Computed values

formula, space group, system, method, remark, ¹¹⁵In isotropic hyperfine constant [MHz], axial hyperfine parameter b for indium-115 (with A∥ = a + 2b) [MHz]
bixbyite In2O3, Ia-3, "beryllium substituting for indium, charge 0, spin 1/2, on the In site with 6 O at a mean 2.19 Å, about C1 symmetry, nucleus: In with 6 O at 2.14 to 2.28 Å, 2.25 Å from the atom with the most spin", r2SCAN on HSE06 geometries, "a lower, rearranged state exists; the isotropic part lacks core polarization", -72.4, -1.98